DFT results

InGaZnO4 [P2/m], hafnium–hafnium defect pair (Hf(In)–Hf(In)), Ga and Zn ordered in rows, charge +2, on the In site with 6 O at 2.17 to 2.23 Å, atom: O with 1 Zn at 2.08 Å, 2 Hf at 2.09 to 2.18 Å and 1 In at 2.19 Å, 2.1 Å from the defect by r2SCAN ΔSCF (remark: such values missed their lab check) -> ΔEB(O 1s) relative to the same site in the perfect lattice 0.70 eV, ΔEB(O 1s) relative to the perfect-crystal O site average 0.46 eV, initial-state term of ΔEB(O 1s) (defective minus perfect crystal, same site) 0.53 eV, screening contribution to the O 1s binding-energy shift with respect to the corresponding site in the pristine crystal 0.17 eV